First-principles data

With scalar-relativistic r2SCAN, we obtain for an isolated system of one neutral manganese atom and one neutral tungsten atom (lowest electronic state found, unrestricted calculation) a number of spin-up minus spin-down electrons with the atoms 0.7 Å apart of 3, a number of spin-up minus spin-down electrons with the atoms 0.8 Å apart of 1, a number of spin-up minus spin-down electrons with the atoms 0.9 Å apart of 1, a number of spin-up minus spin-down electrons with the atoms 1 Å apart of 1, a number of spin-up minus spin-down electrons with the atoms 1.1 Å apart of 1 and a number of spin-up minus spin-down electrons with the atoms 1.2 Å apart of 1.